First-principles data

1. TiPt2Se3Te3 in #156, I atom occupying a Te lattice site (I_Te) (site 1 of 3), 1 out of 12: HSE06+D3(BJ) (remark: doubtful) maximum atom-resolved spin moment 0.529 μB
2. TaRh5Ga4 in P4/mmm, (110) surface, 8.3 Å film: GGA-PBEsol DOS within ~0.2 eV of E_F 0.535 states/eV per atom
3. ZrTaSi in P4/nmm, (100) surface, 5.7 Å film: r²SCAN mean nearest-neighbour distance 2.702 angstrom, distance between the top and bottom atomic planes of the slab 3.932 angstrom, minimum atomic pair distance r_min 2.677 angstrom
4. Hf2Nb2CN3 in P4/mmm, neutral Nb vacancy, 32-atom cell: r²SCAN mean radial displacement of the defect's first coordination shell (positive outward) 0.035 angstrom, largest host-atom relaxation distance 0.142 angstrom
5. Li2TeS3 in #14, (010) face, 5.7 Å thick: HSE (remark: doubtful: it includes the strain energy of another functional's geometry) surface formation energy 0.4 J m-2
6. Y2MnAsO8 in I-4m2, (100) surface, 3.5 Å film: HSE mean nearest-neighbour distance 1.780 angstrom, distance between the top and bottom atomic planes of the slab 2.567 angstrom, minimum atomic pair distance r_min 1.652 angstrom
7. TiSnS4 in #14, (001) face, 12.2 Å thick: DFT-LDA ionisation energy 5.4 eV
8. Ti2RhSi2 in P4/mbm: GGA-PBEsol bulk modulus B 183 GPa
9. Cs4CrSe4 in #121: GGA-PBEsol magnetic moment per atom 0.2 Bohr magnetons per atom
10. Rh2NiZn3 in P-3m1: r2SCAN+rVV10 DOS within ~0.4 eV of E_F 0.462 states/eV per atom
11. TiNbNi2 in #74: GGA-PBEsol formation energy -0.3 eV atom⁻¹
12. Ga5Al3As8 in P-4m2, Si substituting for As (next to 1 Al and 3 Ga), 1 in 32: DFT-LDA theoretical largest spacing between adjacent energy levels near the Fermi level 0.714 eV, theoretical energy of the lowest unoccupied state relative to the highest occupied state 0.000 eV
13. Be12Nb in #139, neutral vacancy on the Be sublattice (V_Be) (14-fold site), niobium-rich, 52 atoms/cell: HSE (remark: doubtful: it includes the strain energy of another functional's geometry) formation energy E_f 1.6 eV
14. RhPd3 in #139, (100) face, 7.7 Å thick: GGA-PBEsol (remark: doubtful: the average over energy may be far from the value at the Fermi level itself, and can even change the other way) DOS within ~0.2 eV of E_F 1.895 states/eV per atom
15. Fe3Al2B2 in #65, (100) face, 4.3 Å thick: HSE magnetic moment per atom 1.1 Bohr magnetons per atom
16. MgTi4InC2 in P-6m2: WC DOS within ~0.4 eV of E_F 0.612 states/eV per atom
17. Ba5Pb3O8 in I4mm: SevenNet-0+D3(BJ) (machine-learned potential) volume per atom 20 A^3/atom
18. Si2CN4 in #41, Ir atom occupying a Si lattice site (Ir_Si), 1 out of 8: HSE length of lattice vector a 7.121 angstrom, lattice parameter b 5.580 angstrom, cell length c 4.876 angstrom, average distance from the dopant site to its 4 nearest neighbors 1.968 angstrom, change in average atomic volume -0.155 %
19. GaBN2 in #38: HSE theoretical electronic band gap 3.9 eV
20. Sn2PtSe6 in C2/m, sheet, 1 layer: optPBE-vdW (remark: doubtful: it includes the strain energy of another functional's geometry) formation energy -0.3 eV atom⁻¹
21. Au5Ag in P-62m, (10-10) surface, 4.3 Å film: r²SCAN surface formation energy 1.1 J m-2
22. SrPt3Si2 in #194, (10-10) face, 10.9 Å thick: SCAN+rVV10 DOS within ~0.2 eV of E_F 0.502 states/eV per atom
23. Na3AsSe3 in R3c, Sn substituting for As, 1 in 4: GGA-PBEsol (remark: doubtful) net spin magnetization integrated over the cell 0.500 μB, maximum atom-resolved spin moment 0.107 μB
24. brannerite-type UTi2O6, (110) face, 13.7 Å thick: GGA-PBEsol (remark: doubtful) DOS within ~0.2 eV of E_F 0.788 states/eV per atom, spin polarization near the Fermi level 96.47 %